Computed values

Task: estimate the N12 result for a neutral Ag vacancy (site 5 of 5) in Ag9Cu [Pmmm] (40-atom cell, Cu-rich) (remark: doubtful: it includes the strain energy of another functional's geometry).
Answer: formation energy 1.13 eV

Task: estimate the HSE06 result for a neutral missing silver atom (v_Ag) in magnesium lanthanum silver silicide (MgLaAgSi2) [I-4m2] (25-atom host supercell, chemical potentials taken from the elemental phases) (remark: doubtful: it includes the strain energy of another functional's geometry).
Answer: formation energy 1.22 eV

Q: What does r2SCAN+SOC give for neutral antisite niobium on the molybdenum sublattice (Nb_Mo) (site 1 of 3) in intermetallic NbMo11Al4 [I-42m] (32-atom host supercell, chemical potentials taken from the elemental phases) (remark: doubtful: it includes the strain energy of another functional's geometry)?
A: The formation energy is -0.12 eV.

Task: estimate the LDA result for the neutral oxygen interstitial (O_i) in hafnium cobalt arsenide (HfCo6As4) [P-6m2] (33-atom host supercell, chemical potentials taken from the elemental phases) (remark: doubtful: it includes the strain energy of another functional's geometry).
Answer: formation energy 0.40 eV